Computed values

C54 titanium disilicide (space group Fddd)
functional: PBE
electronic density of states near the Fermi level (within about 0.2 eV): 0.372 states/eV per atom

EuB6 (space group Pm-3m), (110) surface, 14.6 Å film
functional: PBEsol
remark: doubtful
electronic density of states near the Fermi level (within about 0.2 eV): 0.466 states/eV per atom
electron spin polarization in an energy window around E$_F$: 71.48 %

ScAuGe (space group P63mc), (10-10) surface, 7.5 Å film
functional: PBEsol
electronic density of states near the Fermi level (within about 0.2 eV): 0.637 states/eV per atom

TiSi (space group Cmmm), (100) surface, 5.5 Å film
functional: LDA (VWN)
electronic density of states near the Fermi level (within about 0.2 eV): 0.966 states/eV per atom